DFT results

harmonic transition-state theory on r2SCAN+rVV10//rev-vdW-DF2 predicts that the reaction Ru(cymene)(chd)* + O* → Ru(cyclo[C(CH(CH2)(CH3))CHCHC(CH3)CHCH])(chd)* + OH* on Ru(10-15) precovered with 5.9 O per nm² (1.69 nm² cell, chd: 1,3-cyclohexadiene, cymene: p-cymene) (remark: the same calculation in rev-vdW-DF2 missed its lab check on clean surfaces' barriers; the layer rearranges into a higher form than its reference, and a lower one may exist; an adsorbate's ring lies on the surface, and has nearly left its metal; an adsorbed state may be short-lived; it may split as it lands; the barrier may be far too high, as the path may not begin at the reactant's lowest pose; the search may have missed a lower arrangement of the layer; may be too fast, as any rise to the separated fragments isn't counted) has a base-10 logarithm of the per-site forward rate constant in s⁻¹ at 200 °C and unit coverages of -4.2, a base-10 logarithm of the per-site forward rate constant in s⁻¹ at 300 °C and unit coverages of -1.3 and a base-10 logarithm of the per-site forward rate constant in s⁻¹ at 400 °C and unit coverages of 0.8.
harmonic transition-state theory on RPBE//rev-vdW-DF2 predicts that the reaction IrO(Cp)* → IrO* + (Cp)* on Ir(111) (remark: an adsorbate's ring lies on the surface, and has nearly left its metal) has a log10(k_1/s⁻¹), forward step, T = 200 °C of 7.5, a log10(k_1/s⁻¹), forward step, T = 300 °C of 8.4 and a log10(k_1/s⁻¹), forward step, T = 400 °C of 9.1.
harmonic transition-state theory on RPBE//rev-vdW-DF2 gives the reaction Ni(tmeda)Cl2* → Ni(CH3N(CH2)CH2CH2N(CH3)CH3)Cl2* + H* on Al/Ni-terminated NiAl(110) precovered with 7.3 CH3 per nm² (1.64 nm² cell, tmeda: tetramethylethylenediamine) (remark: may be too fast, as any rise to the separated fragments isn't counted; may be bound too weakly, as this method favours another spin; further bonds break past the saddle; the reactant is unbound in this method, so this means little) a log10(k_1/s⁻¹), forward step, T = 200 °C of -0.7, a log10(k_1/s⁻¹), forward step, T = 300 °C of 1.7 and a log10(k_1/s⁻¹), forward step, T = 400 °C of 3.4.
harmonic transition-state theory on RPBE//rev-vdW-DF2 gives the reaction Al(acac)(CH3)2* → Al(acac)(CH3)* + CH3* on Rh(100) (acac: acetylacetonate) (remark: the reactant is unbound in this method, so this means little) a log10(k_1/s⁻¹), forward step, T = 200 °C of 8.6, a log10(k_1/s⁻¹), forward step, T = 300 °C of 9.3 and a log10(k_1/s⁻¹), forward step, T = 400 °C of 9.8.
harmonic transition-state theory on optB88-vdW//rev-vdW-DF2 gives the reaction Al(CH3CH(CH2)CH3)* → Al* + CH3CH(CH2)CH3* on Al-terminated D023-ZrAl3(110) (remark: the same calculation in rev-vdW-DF2 missed its lab check on barriers) a log10(k_1/s⁻¹), forward step, T = 200 °C of 3.5, a log10(k_1/s⁻¹), forward step, T = 300 °C of 5.1, a log10(k_1/s⁻¹), forward step, T = 400 °C of 6.2 and a log10(k_rev/s⁻¹) at 300 °C, per site at unit coverages of 5.3.
harmonic transition-state theory on optB88-vdW//rev-vdW-DF2 predicts that the reaction BH2OC(CH3)(CHC(CH3)(O))* → BHOC(CH3)(CHC(CH3)(O))* + H* on Mo(111) (remark: the same calculation in rev-vdW-DF2 missed its lab check on barriers; a lower, chelated state may have been missed) has a log10(k_1/s⁻¹), forward step, T = 200 °C of 12.7, a log10(k_1/s⁻¹), forward step, T = 300 °C of 12.8 and a log10(k_1/s⁻¹), forward step, T = 400 °C of 12.8.
harmonic transition-state theory on r2SCAN+rVV10//rev-vdW-DF2 predicts that the reaction Ru(tmm)(CO)* → Ru(tmm)* + CO* on Al/Ru-terminated RuAl(110) (tmm: trimethylenemethane) (remark: the same calculation in rev-vdW-DF2 missed its lab check on barriers; the slab's lower magnetic state isn't used) has a log10(k_1/s⁻¹), forward step, T = 200 °C of 10.4, a log10(k_1/s⁻¹), forward step, T = 300 °C of 10.8, a log10(k_1/s⁻¹), forward step, T = 400 °C of 11.0 and a log10(k_rev/s⁻¹) at 300 °C, per site at unit coverages of 8.6.
harmonic transition-state theory on rev-vdW-DF2 gives CHC* dissociating to C2* + H* on Al/Cu-terminated η2-CuAl(001) (b < c < a) (remark: this method missed its lab check on barriers) a log10(k_1/s⁻¹), forward step, T = 200 °C of 4.1, a log10(k_1/s⁻¹), forward step, T = 300 °C of 5.5, a log10(k_1/s⁻¹), forward step, T = 400 °C of 6.5 and a log10(k_rev/s⁻¹) at 300 °C, per site at unit coverages of 7.6.
harmonic transition-state theory on rev-vdW-DF2 gives the reaction Cu(Me-amd)* → Cu(CH3NC(CH3)NCH2)* + H* on Al-terminated θ-CuAl2(001) precovered with 2.7 CH3CH(CH2)CH3 per nm² (1.46 nm² cell, Me-amd: N,N'-dimethylacetamidinate) (remark: this method missed its lab check on clean surfaces' barriers; the surface itself rearranges; the layer rearranges into a higher form than its reference, and a lower one may exist; the search may have missed a lower arrangement of the layer; may be too fast, as any rise to the separated fragments isn't counted) a log10(k_1/s⁻¹), forward step, T = 200 °C of 4.6, a log10(k_1/s⁻¹), forward step, T = 300 °C of 5.9, a log10(k_1/s⁻¹), forward step, T = 400 °C of 6.8 and a log10 of the unblocked reaction probability per gas-surface encounter at 300 °C (no blocking by the layer) of 0.0.
harmonic transition-state theory on r2SCAN+rVV10//rev-vdW-DF2 predicts that HF* → F* + H* on Si-terminated tetragonal MoSi2(112) with 9.7 F/nm² precoverage (supercell area of 1.24 nm²) (remark: the same calculation in rev-vdW-DF2 missed its lab check on clean surfaces' barriers; the surface itself rearranges; may include a further rebuilding of the surface) has a log10(k_1/s⁻¹), forward step, T = 200 °C of 6.3, a log10(k_1/s⁻¹), forward step, T = 300 °C of 7.3, a log10(k_1/s⁻¹), forward step, T = 400 °C of 8.0, a log10(k_rev/s⁻¹) at 300 °C, per site at unit coverages of 1.4 and a log10 of the unblocked reaction probability per gas-surface encounter at 300 °C (no blocking by the layer) of -4.3.
harmonic transition-state theory on optB88-vdW//rev-vdW-DF2 gives Al(iPr-amd)(CH3)2* → Al(CH3)2* + iPr-amd* on the Al-terminated Ni2Al3(10-11) surface (iPr-amd: N,N'-diisopropylacetamidinate) (remark: the same calculation in rev-vdW-DF2 missed its lab check on barriers; the saddle has no imaginary mode on a rigid slab; the barrier may be far too high, as the path may not begin at the reactant's lowest pose; the saddle is mainly another motion than the bond's breaking) a log10(k_1/s⁻¹), forward step, T = 200 °C of 6.5, a log10(k_1/s⁻¹), forward step, T = 300 °C of 7.7, a log10(k_1/s⁻¹), forward step, T = 400 °C of 8.6, a log10(k_rev/s⁻¹) at 300 °C, per site at unit coverages of 4.0 and a log10 of the probability of reaction per surface impingement from the gas at 300 °C of 0.0.
harmonic transition-state theory on rev-vdW-DF2 gives the reaction Hf(CpH)(NH2)Cl* → Hf(CpH)Cl* + NH2* on Hf/N-terminated HfN(100) (remark: this method missed its lab check on barriers) a log10(k_1/s⁻¹), forward step, T = 200 °C of 0.2, a log10(k_1/s⁻¹), forward step, T = 300 °C of 2.4, a log10(k_1/s⁻¹), forward step, T = 400 °C of 3.9 and a log10(k_rev/s⁻¹) at 300 °C, per site at unit coverages of 10.4.